First-principles data

## amorphous-phase Ga2O3, one Ne atom
r²SCAN+rVV10 results
remark: not checked against measurements; a learned potential made the glass
solution energy at the lowest site (from the free gas, negative if bound, median over 5 cells): 0.11 eV
solution energy at the lowest site with zero-point energy (from the free gas, negative if bound, median over 5 cells): 0.14 eV

## amorphous-phase TiSi2O6, one NH3 molecule
rev-vdW-DF2 on r²SCAN+rVV10 geometries results
remark: not checked against measurements; a learned potential made the glass; in some cells counted from a lower form of the glass
solution energy at the lowest site (from the free gas, negative if bound, median over 5 cells): -1.18 eV